Calculated properties

monoclinic HfO2 (space group #14), hydrogen–tungsten complex (H_i–W_Hf), spin-polarized, total moment 0 μB at charge state +3 and 1 μB at charge state +2; HISS (remark: the pair isn't bound at some charges; the host also self-traps holes; such barriers missed their lab check, and real ones can be far lower); classical capture barrier from the configuration-coordinate curves (hole capture at charge +2) 1.12 eV; Marcus capture barrier (hole capture at charge +2) 0.95 eV
α-Al2O3 (space group #167), interstitial platinum atom, spin-polarized, total moment 1 μB at charge state +3 and 0 μB at charge state +2; HSE06 (remark: the same atoms are lower as another defect; from an extrapolated curve; such barriers missed their lab check, and real ones can be far lower); classical capture barrier from the configuration-coordinate curves (electron capture at charge +3) 1.61 eV
wurtzite GaN, vacancy–calcium complex (V_Ga–Ca_Ga), spin-polarized, total moment 1 μB at charge state +1 and 0 μB at charge state 0; HISS (remark: the same atoms are lower as another defect; from an extrapolated curve; such barriers missed their lab check, and real ones can be far lower); classical capture barrier from the configuration-coordinate curves (hole capture at charge 0) 0.15 eV
4H-SiC, zinc-on-silicon substitution, Si_h site, net magnetic moment 3 μB when the charge is +1 and 2 μB when it is 0; r2SCAN (remark: the spin is unsure; one charge would lose its carrier to a band; the carrier changes its orbital on the way; such barriers missed their lab check, and real ones can be far lower); classical capture barrier from the configuration-coordinate curves (hole capture at charge 0) 0.06 eV; Marcus capture barrier (hole capture at charge 0) 0.06 eV
monoclinic ZrO2 (space group P21/c), Pt on Zr's site, net spin 2 μB at charge +2 and 1 μB at charge +1; DD-r2SCAN (remark: the same atoms are lower as another defect; the carrier changes its orbital on the way; the host also self-traps holes; from an extrapolated curve; such barriers missed their lab check, and real ones can be far lower); classical capture barrier from the configuration-coordinate curves (hole capture at charge +1) 0.01 eV
diamond cubic Si, cadmium on a lattice site, spin-polarized, total moment 3 μB at charge state +1 and 2 μB at charge state 0; r2SCAN (remark: the spin is unsure; one charge would lose its carrier to a band; such barriers missed their lab check, and real ones can be far lower); classical capture barrier from the configuration-coordinate curves (hole capture at charge 0) 0.01 eV; Marcus capture barrier (hole capture at charge 0) 0.01 eV
beta-Ga2O3 (space group #12), vacancy–hafnium complex (V_Ga–Hf_Ga), Ga sites: CN = 4 to O, d_avg = 1.84 Å, and CN = 4 to O, d_avg = 1.84 Å, M = 1 μB (q = -1), 0 μB (q = -2), metastable at q = -1; HISS (remark: it has rearranged away from the named sites; one charge is never the lowest (negative U); such barriers missed their lab check, and real ones can be far lower); classical capture barrier from the configuration-coordinate curves (electron capture at charge -1) 0.51 eV; Marcus capture barrier (electron capture at charge -1) 0.54 eV
α-BeO, fluorine-on-oxygen substitution, spin-polarized, total moment 0 μB at charge state +1 and 1 μB at charge state 0; DD-r2SCAN (remark: one charge is never the lowest (negative U); the carrier changes its orbital on the way; from an extrapolated curve; such barriers missed their lab check, and real ones can be far lower); classical capture barrier from the configuration-coordinate curves (electron capture at charge +1) 0.01 eV; Marcus capture barrier (electron capture at charge +1) 0.02 eV
InGaZnO4 (space group P2/m), Hf on In's site next to interstitial O, with its cations ordered, on the In site with 6 O neighbours at a mean 2.19 Å, net spin 0 μB at charge +1 and 1 μB at charge 0, in a metastable form at charge +1; DD-r2SCAN (remark: a lower electronic state was found; one charge is never the lowest (negative U); such barriers missed their lab check, and real ones can be far lower); classical capture barrier from the configuration-coordinate curves (hole capture at charge 0) 0.00 eV
wurtzite AlN (space group #186), palladium-on-aluminum substitution, spin-polarized, total moment 2 μB at charge state +1 and 3 μB at charge state 0; HSE06 (remark: such barriers missed their lab check, and real ones can be far lower); classical capture barrier from the configuration-coordinate curves (hole capture at charge 0) 0.13 eV; Marcus capture barrier (hole capture at charge 0) 0.09 eV
β-Si3N4 (space group P63/m), B on Si's site next to C on Si's site, net spin 2 μB at charge +1 and 1 μB at charge 0, in a metastable form at charge +1; HSE06 (remark: such barriers missed their lab check, and real ones can be far lower); classical capture barrier from the configuration-coordinate curves (hole capture at charge 0) 0.07 eV
alpha-quartz SiO2 (space group #154), tin–phosphorus complex (Sn_Si–P_Si), spin-polarized, total moment 1 μB at charge state 0 and 0 μB at charge state -1, not the lowest-energy structure but a metastable one at charge state -1; HSE06 (remark: such barriers missed their lab check, and real ones can be far lower); classical capture barrier from the configuration-coordinate curves (electron capture at charge 0) 0.20 eV; Marcus capture barrier (electron capture at charge 0) 0.16 eV; Marcus capture barrier (hole capture at charge -1) 2.25 eV
cubic GaAs, osmium-on-gallium substitution, spin-polarized, total moment 1 μB at charge state 0 and 2 μB at charge state -1; DD-r2SCAN (remark: the spin is unsure; from an extrapolated curve; such barriers missed their lab check, and real ones can be far lower); classical capture barrier from the configuration-coordinate curves (hole capture at charge -1) 2.05 eV
rutile (TiO2), zinc-on-titanium substitution, spin-polarized, total moment 1 μB at charge state -1 and 0 μB at charge state -2; HISS (remark: one charge is never the lowest (negative U); depends on the cell's size; the host also self-traps holes; from an extrapolated curve; such barriers missed their lab check, and real ones can be far lower); classical capture barrier from the configuration-coordinate curves (hole capture at charge -2) 0.10 eV; Marcus capture barrier (hole capture at charge -2) 0.09 eV
hexagonal La2O3 (space group P-3m1), Ni on La's site, net spin 3 μB at charge 0 and 2 μB at charge -1; HSE06 (remark: the carrier changes its orbital on the way; the host also self-traps holes; from an extrapolated curve; such barriers missed their lab check, and real ones can be far lower); classical capture barrier from the configuration-coordinate curves (hole capture at charge -1) 0.03 eV
alpha-quartz GeO2, sulfur-on-oxygen substitution, spin-polarized, total moment 0 μB at charge state +2 and 1 μB at charge state +1, not the lowest-energy structure but a metastable one at charge state +2; DD-r2SCAN (remark: the same atoms are lower as another defect; a lower electronic state was found; one vibration describes it poorly; such barriers missed their lab check, and real ones can be far lower); classical capture barrier from the configuration-coordinate curves (hole capture at charge +1) 0.32 eV; Marcus capture barrier (hole capture at charge +1) 0.11 eV